DFT results

When PdCo2Fe2 in I4/mmm is calculated with GGA-PBEsol, the transverse speed of sound in a polycrystal is 3.012 km/s and the elastic Debye temperature is 442.1 K.

We ran PET-OMat-S (machine-learned potential) on Pt4Se3S in P-1 and found that its transverse speed of sound in a polycrystal is 1.848 km/s and its elastic Debye temperature is 229.9 K.

We ran MACE-MPA-0 (machine-learned potential) on Y4Ba4SbAs3 in Amm2 and found that its transverse speed of sound in a polycrystal is 1.791 km/s and its elastic Debye temperature is 183.7 K.

When PtHfCa4O8 in P2/m is calculated with GGA-PBEsol, the transverse speed of sound in a polycrystal is 3.277 km/s and the elastic Debye temperature is 466.3 K.